| Formula | Space group | Case | lab value | Theory | Remark | Result |
|---|---|---|---|---|---|---|
| Pb3Nb2O8 | R-3m | - | - | HSE06 | - | calculated smallest direct gap 4.390 eV; hole mass (harmonic mean over directions) 0.866 m_e |
| WRu2Pt | Amm2 | -1% biaxial strain in the (001) plane | - | mBEEF | - | volume 14.0 Å³ per atom |
| CsRbMg2Bi2 | P4mm | - | - | HSE06 | - | calculated smallest direct gap 1.105 eV |
| PtCo3Ga4 | R3 | on the lattice of PtPd3Ga4 | - | PBEsol | - | density of states within about 0.2 eV of the Fermi level 0.853 states/eV per atom; spin polarisation near the Fermi level -45.54 %; largest spin moment on one atom 0.941 μB |
| K6AsBi | P-6m2 | -0.5% biaxial strain in the (10-10) plane | - | HSE06 | - | calculated band gap 0.52 eV |
| Ba<sub>2</sub>GeO<sub>4</sub> | P2<sub>1</sub>/c, No. 14 | - | - | PBEsol | - | calculated band gap 4.09 eV |
| CoMn<sub>5</sub>Ni | R3m, No. 160 | (0001) biaxial strain, ε = +1% | - | LDA | - | density of states within about 0.2 eV of the Fermi level 1.464 states/eV per atom |
| Mn<sub>3</sub>N<sub>2</sub> | I4/mmm, No. 139 | +2% (001) biaxial strain, out-of-plane dimension fixed | - | PBEsol+DMFT | not the ground state; doubtful: a control may not isolate what it is meant to, or may not be quite as described | largest lasting moment of a d shell in the paramagnet 3.713 μB; largest instantaneous moment of a d shell 3.884 μB |
| Ba2SnO2Se2 | P21/m | - | - | HSE06 | - | onset of strong absorption (10 per μm) 3.550 eV; reflectance at 589 nm 15.92 %; refractive index at 589 nm 2.328; extinction coefficient at 589 nm 0.000; refractive index at 193 nm 2.409; extinction coefficient at 193 nm 1.569 |
| Ba<sub>5</sub>Ga<sub>6</sub> | P-6m2, No. 187 | - | - | r²SCAN | - | density of states within about 0.4 eV of the Fermi level 0.569 states/eV per atom; shear modulus (Hill average) 19.13 GPa; Young's modulus (Hill average) 47.39 GPa; elastic constant C11 57.59 GPa; elastic constant C12 10.40 GPa; elastic constant C13 20.24 GPa |
| IrPt | Pm-3m, No. 221 | - | - | PBEsol | - | density 21.64 g/cm³; mean distance to the nearest neighbour 2.682 Å; lattice constant a 3.097 Å; shortest distance from Pt to another atom 2.682 Å |
| Al<sub>2</sub>Cd<sub>2</sub>Se<sub>3</sub>Te<sub>2</sub> | P-3m1, No. 164 | - | - | MGGAC | - | electron effective mass 0.38 electron masses |
| ScSe<sub>4</sub>Tl<sub>2</sub>Y | P2/m, No. 10 | - | - | HSE06 | - | calculated smallest direct gap 1.655 eV; shear modulus (Hill average) 25.80 GPa; Young's modulus (Hill average) 64.64 GPa; Poisson's ratio (Hill average) 0.253; longitudinal speed of sound in a polycrystal 3.483 km/s; transverse speed of sound in a polycrystal 2.003 km/s |
| C<sub>2</sub>H<sub>6</sub>Se<sub>6</sub> | P2<sub>1</sub>/c, No. 14 | uniaxial [010] strain of -0.5% | - | PBE0 | - | calculated band gap 2.04 eV |
| HgPb<sub>3</sub>Te<sub>4</sub> | P4/mmm, No. 123 | - | - | HSE06 | doubtful: the average over energy may be far from the value at the Fermi level itself, and can even change the other way | density of states within about 0.2 eV of the Fermi level 0.251 states/eV per atom |
| Co<sub>7</sub>Pd<sub>3</sub> | C2/m, No. 12 | - | - | PET-OMat-S (machine-learned potential) | without LO-TO splitting | highest zone-center phonon 241 cm⁻¹ |
| CdHg3Se4 | R3m | - | - | r²SCAN | - | density 7.249 g/cm³; mean distance to the nearest neighbour 2.673 Å; lattice constant a 4.373 Å; lattice constant c 42.75 Å; mean distance from the Se site to its 4 nearest neighbours 2.676 Å |
| Ge<sub>4</sub>Ru | P3<sub>1</sub>21, No. 152 | - | - | r²SCAN | - | density of states within about 0.4 eV of the Fermi level 0.399 states/eV per atom; shear modulus (Hill average) 43.59 GPa; Young's modulus (Hill average) 115.6 GPa; elastic constant C11 151.3 GPa; elastic constant C12 90.72 GPa; elastic constant C13 76.62 GPa |
| InNi<sub>6</sub>Zn | P-6m2, No. 187 | alternating spin-up and spin-down (0001) planes | - | PBEsol | - | magnetic moment 0.00 μB per atom |
| HfPtO4 | I41md | - | - | TM | - | formation energy -2.02 eV per atom |
| Cu<sub>16</sub>Rh<sub>4</sub>Ta<sub>3</sub>Ti | P-43m, No. 215 | external pressure of 2 GPa | - | PBEsol | - | density of states within about 0.4 eV of the Fermi level 0.479 states/eV per atom |
| CrO | P4<sub>2</sub>/mmc, No. 131 | - | - | SCAN0 | - | calculated band gap 4.42 eV |
| AsSe<sub>3</sub>Tl<sub>3</sub> | R3m, No. 160 | uniaxial strain ∥ [1-100]: +2.25%, transverse dimensions constant | - | PBEsol | - | mean distance to the nearest neighbour 2.703 Å; shortest distance from Se to its first shell of neighbours 2.415 Å; longest distance from Se to its first shell of neighbours 2.422 Å |
| MnFe6Pd | Pmm2 | - | - | BEEF-vdW | - | magnetic moment 2.38 μB per atom |
| antiperovskite Co<sub>3</sub>CuN | - | - | - | vdW-DF-C09 | - | formation energy -0.11 eV per atom |
| TiW2 | P63/mmc | - | - | PBEsol | - | elastic constant C33 351.7 GPa; elastic constant C44 62.28 GPa; Poisson's ratio (Hill average) 0.338; longitudinal speed of sound in a polycrystal 4.993 km/s; transverse speed of sound in a polycrystal 2.471 km/s; elastic Debye temperature 321.7 K |
| B<sub>2</sub>GaO<sub>6</sub>Sc | R-3, No. 148 | - | - | PBEsol | - | bulk modulus 186 GPa |
| LaMnNP | P4/nmm, No. 129 | - | - | HSE06 | - | calculated band gap 0.00 eV |
| B-type O<sub>3</sub>Sc<sub>2</sub> | - | - | O3Sc2 (Ia-3): band gap 6.0 eV (approximate) | r²SCAN | - | calculated band gap 4.05 eV |
| Al<sub>5</sub>N<sub>3</sub>Sb<sub>2</sub> | I4/mmm, No. 139 | - | - | HSE06 | - | calculated band gap 0.00 eV |
| BaPbRhSr | R3m, No. 160 | - | - | r²SCAN-L | - | density of states within about 0.2 eV of the Fermi level 1.062 states/eV per atom |
| Au2In2Sn | P3m1 | - | - | LDA | - | density of states within about 0.2 eV of the Fermi level 0.399 states/eV per atom |